Calculated properties

Within r2SCAN, the (311) surface of Ti3Sb in Pm-3m (12.4 Å film) is found to have an electron work function of 3.7 eV.